Task: estimate the rev-vdW-DF2 result for Br₈Cl₇Ga₈Sb (space group C2).
Answer: volume 30.8 Å³ per atom